amorphous In-Ga mixed oxide with a molar In-to-Ga ratio of 1:1, O atom (bonded to 3 In and 1 Ga; to 2 In and 1 Ga without the defect; 3.32 Å from the defect) at interstitial H (charge +1; as a hydroxyl; nearest metals In at 2.7 Å, In at 2.7 Å, Ga at 2.8 Å, In at 2.8 Å and In at 2.9 Å) by HSE06 on r²SCAN geometries (remark: such values missed their lab check; a learned potential made the glass; includes a lasting rearrangement of the glass) => oxygen-17 quadrupolar coupling C_Q -2.07 MHz
4H-SiC, Pt atom occupying a C lattice site (Pt_C), neutral defect on a quasi-cubic C site of the 4H lattice by PBEsol (partly with r²SCAN force constants) + T-matrix (remark: not checked against measurements; from a small supercell, whose images affect the defect strongly) => ν_res for phonon scattering 3.0 THz